DFT results

compound	space group	case	functional	remark	result
Sr2CuF8	C2/m, no. 12	-	DFT-PBEsol	-	highest spin moment of any atom 0.513 Bohr magnetons
VMnCoGe	P4mm, no. 99	-	RPA@PBEsol	doubtful: it includes the strain energy of another functional's geometry	formation energy from the elements -0.17 eV/atom
Sc2MnZrO6	R3, no. 146	-	DFT-PBEsol	-	highest spin moment of any atom 4.290 Bohr magnetons
Ca4TiSiO8	Cmmm, no. 65	-	SevenNet-0 (machine-learned potential)	-	lowest Γ-point phonon frequency excluding acoustic modes (imaginary reported as negative) -72.50 cm-1
W2Ru5Al	Amm2, no. 38	-	DFT-HSE06	-	calculated E_gap 0.00 eV
Zr2V2C3	R3m	-	PET-OMAD-S (machine-learned potential)	-	lowest Γ-point phonon frequency excluding acoustic modes (imaginary reported as negative) 99.03 cm-1
Ta3W2Si3	Imm2, no. 44	-	PET-OMat-S (machine-learned potential)	-	volume per atom 16.1 Å³/atom
BaCuSb	P63/mmc	+1.5% biaxial strain in the (10-10) plane	DFT-r2SCAN	-	strain energy 3.702 meV atom⁻¹; mean in-plane stress σ∥ (positive = tensile) 1.433 GPa
CuAgGa2Se4	P1, no. 1	-	PBEsol+D3(BJ)	doubtful: it includes the strain energy of another functional's geometry	configurational energy (I-4 ordering taken as zero) 51.74 meV atom⁻¹
MgLi2SiTe4	I-42m, no. 121	-	DFT-r2SCAN	-	optical absorption threshold at 10 per micron 2.649 eV; reflectance at 589 nm 22.88 %; n at 589 nm 2.833; extinction coefficient at 589 nm 0.042; n at 193 nm 2.064; extinction coefficient at 193 nm 2.077
Zr2Sn3Se10	C2/m, no. 12	under uniaxial strain of -1.6% in the [010] direction	DFT (LDA)	-	DOS within ~0.4 eV of EF 0.179 states/eV per atom; strain energy 2.120 meV atom⁻¹; uniaxial stress (tension positive) -1.732 GPa
V2WRe2	R-3m, no. 166	-	DFT-PBEsol	-	formation energy from the elements -0.22 eV/atom
TiMnCrO6	P312, no. 149	shear strain of +2.4% between the [0001] and [1-100] directions	DFT-HSE06	not the ground state	highest spin moment of any atom 2.911 Bohr magnetons
NbSn	R-3m	-	DFT-PBEsol	-	DOS within ~0.2 eV of EF 0.844 states/eV per atom; Fermi velocity averaged over the Fermi surface 4.693 10⁵ m/s; total-energy difference E − E_I4/mmm 116.8 meV atom⁻¹
Ga7N2P2As3	Cm, no. 8	-	DFT-PBEsol	-	formation energy from the elements -0.25 eV/atom
ScRuIn5	P4/mmm	-	DFT-r2SCAN	-	DOS within ~0.2 eV of EF 0.415 states/eV per atom; arithmetic mean of the Voigt and Reuss shear moduli 37.16 GPa; modulus of elasticity (Hill average) 97.07 GPa; c11 142.5 GPa; c12 41.20 GPa; c13 65.84 GPa